Calculated properties

Task: estimate the PBEsol+DMFT result for Mn substituting for Sc in ScAl2Si2 (P-3m1) (7.14% Mn).
Answer: maximum dynamically screened moment of a d shell in the paramagnetic state 3.686 Bohr magnetons and largest instantaneous d-shell magnetic moment 3.801 Bohr magnetons

Task: estimate the GGA-PBEsol result for a (110) film of CoPtCuAl5 (about 8 Å thick).
Answer: WF 4.71 eV

Task: estimate the TM result for the (11-20) surface plane of AlRu4Ta3 (No. 166) (10.9 Å film).
Answer: N(E) within ~0.2 eV of E_F 0.525 states/eV per atom

Task: estimate the r²SCAN+rVV10 result for Br substituting for S (site 6 of 8) in HfSn2PtS8 (P3m1) (1 in 24) (remark: doubtful).
Answer: ΔE_sub 0.30 eV

Task: estimate the HSE12 result for a freestanding sheet of GeP (germanium monophosphide) (No. 160) (4 layers) (remark: doubtful).
Answer: VBM depth below vacuum 5.26 eV

Q: What does PBEsol+SOC give for a neutral Co-site vacancy in Co2CeP2 (No. 139) (25-atom cell)?
A: The N(E) within ~0.4 eV of E_F is 1.355 states/eV per atom, the total spin moment m_s of the cell is 4.521 Bohr magnetons, the largest local magnetic moment (spin contribution) is 0.702 Bohr magnetons and the magnitude of the largest atomic orbital magnetic moment is 0.074 Bohr magnetons.

Task: estimate the HSE result for a neutral In-site vacancy (site 1 of 3) in GaIn5Sb6 (No. 1) (36-atom cell).
Answer: calculated largest energy gap near the Fermi level 0.277 eV and calculated energy gap between occupied and unoccupied states 0.000 eV

Task: estimate the HSE result for Ti2Al (P-62m) (remark: doubtful: it includes the strain energy of another functional's geometry).
Answer: formation energy from the elements -0.29 eV per atom

Q: What does GGA-PBEsol give for a neutral Ni antisite on the Si site in ZnNi9Si2 (No. 123) (48-atom cell, from the pure elements)?
A: The formation enthalpy is 2.43 eV.

Task: estimate the PET-OMat-S (machine-learned potential) result for Pd3Ni2Ir4 (No. 71).
Answer: polycrystalline shear modulus in the Voigt-Reuss-Hill approximation 98.97 GPa, VRH Young's modulus 260.3 GPa, largest normal-mode wavenumber at the simulation cell's Brillouin-zone center 217.3 cm⁻¹, mixing enthalpy with respect to I4/mmm Ir4Ni5 and I4/mmm Ir4Pd5 23.11 meV atom⁻¹, ν_H 0.315 and longitudinal wave velocity of the polycrystalline aggregate 4.801 km/s

Q: What does r²SCAN+SOC give for Al2In3N3As2 (No. 8)?
A: The N(E) within ~0.4 eV of E_F is 0.046 states/eV per atom.

Q: What does GAM give for AlGa3As3Sb (No. 8)?
A: The mean atomic volume is 26.3 Å^3/atom.

Task: estimate the r²SCAN result for a neutral Ta vacancy (next to 3 C and 3 N) in Ta2CN (P-3m1) (32-atom cell, from the pure elements).
Answer: formation enthalpy 2.91 eV

Task: estimate the PBEsol+SOC result for PdFeP (No. 129).
Answer: N(E) within ~0.4 eV of E_F 0.960 states/eV per atom

Q: What does r²SCAN give for substitutional Te on the P site (site 2 of 3) in In7P3As3Sb (No. 44) (1 in 6)?
A: The ΔE_sub is 0.67 eV.

Task: estimate the r²SCAN result for neutral H at an interstitial site in CuCrO2 (copper(I) chromite) (No. 12) (32-atom cell).
Answer: total spin moment m_s of the cell 1 Bohr magnetons and largest local magnetic moment (spin contribution) 2.821 Bohr magnetons